[DFT (LDA)] KCuCl2, (11-20)-oriented film, about 10 Å thick (on the ordered crystal's own axes), with Cs for the outermost K: calculated band gap = 3.0 eV
[DFT (r2SCAN)] hexagonal CuIn (P6/mmm): volume = 18 Å³ per atom
[DFT (r2SCAN)] tetragonal Ag8Al(100) slab (I4/mmm), 12.8 Å film: work function = 4.1 eV
[DFT (r2SCAN)] SmNbO4 (C2/c): magnetic moment = 0.8 μB per atom
[MACE-MPA-0 (machine-learned potential)] Ta2TiO6 (P42/mnm): elastic constant C44 = 74.67 GPa, Poisson's ratio (Hill average) = 0.329, longitudinal speed of sound in a polycrystal = 6.135 km/s, transverse speed of sound in a polycrystal = 3.096 km/s, elastic Debye temperature = 455.9 K
[DFT (r2SCAN)] Zr5Ga3 (P63/mcm), Al substituting for Ga, 16.7% Al: lattice constant a = 8.119 Å, lattice constant c = 5.744 Å, mean distance from the doped site to its 11 nearest neighbours = 3.011 Å, change in volume per atom = 0.516 %
[PET-OMat-S (machine-learned potential)] triclinic Fe4Pt5Ni4 (P-1), neutral nickel-on-platinum antisite (Ni_{Pt}) (next to 4 Fe and 8 Pt), 26-atom cell, from the pure elements: formation energy = 0.0 eV
[hybrid DFT (HSE06)] Sr2LaInTe4 (P2/m), Sb substituting for Te (next to 2 In, 1 La and 3 Sr), 1 in 16 (remark: doubtful: it includes the strain energy of another functional's geometry): substitution energy = 1.8 eV